Computed values

[r²SCAN] SnTiZr (space group P4/nmm), Na_Zr, 1/8 substitution: ΔE_sub = 1.89 eV
[PBEsol] Nb3Au2 (space group I4/mmm), Cu substituting for Au, 1 in 10: ΔE_sub = 0.50 eV
[r2SCAN+rVV10] α-technetium trichloride, Ru_Tc, 1/6 substitution (remark: doubtful: the cells may be in different spin or electronic states, so their differences needn't come from the stated change): ΔE_sub = 0.94 eV
[PBEsol] ordered In0.875Ga0.125As0.75Sb0.25 (space group Pm), Hg_In (site 6 of 7), 1/14 substitution: ΔE_sub = 0.91 eV
[mBEEF] delafossite AgAlO2 (space group R-3m), Co substituting for Ag, 1 in 7 (remark: doubtful: it includes the strain energy of another functional's geometry): ΔE_sub = 0.37 eV
[PET-OMat-S (machine-learned potential)] Zr4MoIr3 (space group I4/mmm), Co substituting for Ir (site 2 of 2), 1 in 12: ΔE_sub = 1.07 eV
[PBEsol] CuPt7 (space group Fm-3m), Ga_Cu, 1/4 substitution (remark: doubtful): ΔE_sub = -1.35 eV
[r²SCAN] CdAg2SiS3Se (space group Cm), As_Se, 1/4 substitution: ΔE_sub = 1.50 eV
[r2SCAN+rVV10] GeBi4Te7 (space group P-3m1), Nb_Bi (site 2 of 2), 1/12 substitution: ΔE_sub = 0.26 eV
[HSE06] Pd3Ge4 (space group R-3m), Cd_Pd (next to 7 Ge and 1 Pd), 1/12 substitution: ΔE_sub = 2.00 eV
[HSE06] perovskite lanthanum titanium trioxide (space group Pnma), Sc_La, 1/8 substitution (remark: doubtful: the cells may differ in a second way, such as a distortion that only some of them made, so their differences needn't come from the stated change): ΔE_sub = 1.03 eV
[SOGGA] Al7AgCa2 (space group P-4m2), Li_Ag, 1/4 substitution (remark: doubtful: it includes the strain energy of another functional's geometry): ΔE_sub = 0.40 eV
[r²SCAN] CdZn3S2Te2 (space group Cm), Ag substituting for Zn (site 6 of 6), 1 in 12: ΔE_sub = 1.06 eV
[r2SCAN+rVV10] ordered Ga0.625Al0.375As (space group R3m), Pb_Al (site 2 of 3), 1/9 substitution: ΔE_sub = 2.34 eV
[HSE06] SrCuO2 (space group Cmcm), Zr substituting for Cu, 1 in 8 (remark: doubtful: the cells may differ in a second way, such as a distortion that only some of them made, so their differences needn't come from the stated change): ΔE_sub = -6.03 eV
[r²SCAN] pyrite-type PtN2, Cl substitutional on Pt, 1 out of 8: ΔE_sub = 6.09 eV
[r2SCAN+D3(BJ)-ATM] zircon-type lutetium orthovanadate, In_V, 1/6 substitution (remark: doubtful: it includes the strain energy of another functional's geometry): ΔE_sub = 9.80 eV
[PBEsol] Ag4TeO4S (space group P213), As substituting for S, 1 in 4: ΔE_sub = 1.82 eV
[LDA] PtIn2 (space group Fm-3m), Mo substituting for Pt, 1 in 8 (remark: doubtful: it includes the strain energy of another functional's geometry): ΔE_sub = 3.37 eV
[optB88-vdW] Ga2Ca2Sr (space group I4/mmm), Ta_Sr, 1/5 substitution (remark: doubtful: it includes the strain energy of another functional's geometry): ΔE_sub = 3.84 eV
[PET-OMat-S (machine-learned potential)] SnAlTi2 (space group P4/mmm), Mo_Ti, 1/16 substitution: ΔE_sub = 1.05 eV
[r2SCAN+SOC] fluorite-type Sn2Pt, Al_Sn, 1/16 substitution (remark: doubtful: it includes the strain energy of another functional's geometry): ΔE_sub = -0.78 eV
[LDA] Ti3Nb2VN6 (space group Pmm2), Bi substituting for Nb (site 1 of 2), 1 in 8 (remark: doubtful: it includes the strain energy of another functional's geometry): ΔE_sub = 7.84 eV
[MACE-MPA-0 (machine-learned potential)] SnGa2Au5La (space group P4/mmm), Cu_Ga, 1/8 substitution: ΔE_sub = 0.61 eV